First-principles data

We ran LDA on Fe2CoNi3 (P-3m1) and found that its density of states within about 0.2 eV of the Fermi level is 1.172 states/eV per atom, its spin polarisation near the Fermi level is -46.15 % and its largest spin moment on one atom is 2.192 μB.
When a Zr3RhNi2Ga3(10-10) slab (P-62m) (6.0 Å slab) is calculated with HISS, the density of states within about 0.2 eV of the Fermi level is 0.696 states/eV per atom.
When the (110) surface of Sc3AgIn2 (P4/mmm) (4.7 Å film) is calculated with r2SCAN+SOC, the density of states within about 0.2 eV of the Fermi level is 1.175 states/eV per atom.
When a SrAu2Zn2(100) slab (P4/nmm) (4.5 Å slab) is calculated with LDA (remark: doubtful: the k-mesh, or the interpolation on it, may be too coarse), the density of states within about 0.2 eV of the Fermi level is 0.337 states/eV per atom.
When the (100) surface of YPdAs2 (P4/nmm) (12.0 Å film) is calculated with TM, the density of states within about 0.2 eV of the Fermi level is 0.557 states/eV per atom.
When Sc4HfNi5 (P4/mmm) is calculated with r2SCAN, the density of states within about 0.2 eV of the Fermi level is 0.704 states/eV per atom.
When the (001) surface of Fe8Sn (I4/mmm) (5.3 Å film) is calculated with r2SCAN, the density of states within about 0.2 eV of the Fermi level is 0.608 states/eV per atom, the spin polarisation near the Fermi level is -51.20 % and the largest spin moment on one atom is 3.063 μB.
We ran rMS-RPBEl on Mg2B (C2/m) and found that its density of states within about 0.2 eV of the Fermi level is 0.306 states/eV per atom.
We ran PBEsol on a MgYPdAu(110) slab (F-43m) (9.6 Å slab) and found that its density of states within about 0.2 eV of the Fermi level is 0.619 states/eV per atom.
We ran HSE12s on Cs2HgBr (Cmcm) and found that its density of states within about 0.2 eV of the Fermi level is 0.458 states/eV per atom.
When Y3Cu2In3 (P-62m) is calculated with HSE03, the density of states within about 0.2 eV of the Fermi level is 0.511 states/eV per atom.
We ran r2SCAN+SOC on a Sc5AsTe5(100) slab (C2/m) (12.0 Å slab) and found that its density of states within about 0.2 eV of the Fermi level is 0.622 states/eV per atom.
When a CaLaYAg(110) slab (P4mm) (5.1 Å slab) is calculated with r2SCAN, the density of states within about 0.2 eV of the Fermi level is 1.022 states/eV per atom.
When a NiAgIn2(010) slab (Imm2) (10.8 Å slab) is calculated with HSE06 (remark: doubtful: the cell's symmetry or starting geometry may have kept it from a lower structure), the density of states within about 0.2 eV of the Fermi level is 0.334 states/eV per atom.
We ran HISS on Ca2Pd6Si (R-3m) and found that its density of states within about 0.2 eV of the Fermi level is 0.211 states/eV per atom.
We ran SOGGA on a ScRhCuSi2(100) slab (I-4m2) (7.7 Å slab) and found that its density of states within about 0.2 eV of the Fermi level is 0.585 states/eV per atom.
We ran LDA on a RuWO5(110) slab (Pmma) (6.7 Å slab) and found that its density of states within about 0.2 eV of the Fermi level is 0.362 states/eV per atom.
We ran r2SCAN+rVV10 on a Mg5Ni(110) slab (P4/mmm) (8.8 Å slab) and found that its density of states within about 0.2 eV of the Fermi level is 0.523 states/eV per atom.
We ran PBEsol on Pd2Au5Ag2 (C2/m) and found that its density of states within about 0.2 eV of the Fermi level is 0.324 states/eV per atom, its shear modulus (Hill average) is 39.65 GPa, its Young's modulus (Hill average) is 110.3 GPa, its Poisson's ratio (Hill average) is 0.391, its longitudinal speed of sound in a polycrystal is 3.721 km/s and its transverse speed of sound in a polycrystal is 1.574 km/s.
When a Hf2TaNbGe2(100) slab (Immm) (7.6 Å slab) is calculated with v2-sregTM, the density of states within about 0.2 eV of the Fermi level is 1.089 states/eV per atom.
When a (10-11) film of AuAg4 (about 10 Å thick ({733} on the underlying cubic axes), with Li for the outermost Ag) is calculated with HSE06, the density of states within about 0.2 eV of the Fermi level is 0.263 states/eV per atom.
We ran HSE06 on a Sc4Pt2AgZn(11-20) slab (R-3m) (11.6 Å slab) and found that its density of states within about 0.2 eV of the Fermi level is 0.524 states/eV per atom.
We ran HSE06 on TmIn3 (Pm-3m) and found that its density of states within about 0.2 eV of the Fermi level is 0.304 states/eV per atom, its spin polarisation near the Fermi level is -5.10 % and its largest spin moment on one atom is 1.089 μB.
We ran r2SCAN-L on V9Mo (C2/m) and found that its density of states within about 0.2 eV of the Fermi level is 1.594 states/eV per atom.